Calculations on Mg on Ga's site with added H near the interface of Al2O3 on Al0.25Ga0.75N(0001) (Al₂O₃/Al₀.₂₅Ga₀.₇₅N interface 1, gallium-polar (0001) orientation of the Al₀.₂₅Ga₀.₇₅N, 3.5 Å into the Al₀.₂₅Ga₀.₇₅N) with HSE06 (remark: one site in one model; its depth differs with its charge; not checked against measurements) yield an energy gained by binding H, relative to interstitial H 5.0 Å into Al₀.₂₅Ga₀.₇₅N, for EF at the Al₀.₂₅Ga₀.₇₅N valence-band edge of 0.61 eV, an Eb (positive = bound) vs. H_i at 5.0 Å depth in Al₀.₂₅Ga₀.₇₅N, EF = (EV + EC)/2 of Al₀.₂₅Ga₀.₇₅N of 1.41 eV and a binding energy of H (positive for bound) referenced to the H interstitial 5.0 Å deep in Al₀.₂₅Ga₀.₇₅N, EF at the conduction-band minimum of Al₀.₂₅Ga₀.₇₅N of -0.22 eV.